compound  space group  system  theory  result
orthorhombic ordered PbGe₀.₅Si₀.₅  No. 24  -  PBEsol  density of states within about 0.4 eV of the Fermi level 0.228 states/eV per atom
orthorhombic Hf₃Sc₅In  No. 44  -  PBEsol  density of states within about 0.4 eV of the Fermi level 1.382 states/eV per atom; shear modulus (Hill average) 37.21 GPa; Young's modulus (Hill average) 96.18 GPa; highest zone-centre vibration of the computed cell 210.0 cm⁻¹; energy of mixing from Sc8In and Hf8In in the I4/mmm structure 40.87 meV/atom; Poisson's ratio (Hill average) 0.292
TiSnPt3Se10  P3m1  at 1.5 GPa  GFN1-xTB (tight binding)  density of states within about 0.4 eV of the Fermi level 0.740 states/eV per atom
AlB2-type WB₂  No. 191  -  optB86b-vdW  density of states within about 0.4 eV of the Fermi level 0.445 states/eV per atom